1. CuAg₂AsS₄ (space group I4̄2m): MACE-MPA-0 (machine-learned potential) shear modulus (Hill average) 15.14 GPa, Young's modulus (Hill average) 41.43 GPa, elastic constant C11 60.16 GPa, elastic constant C12 44.81 GPa, elastic constant C13 48.44 GPa, elastic constant C33 73.78 GPa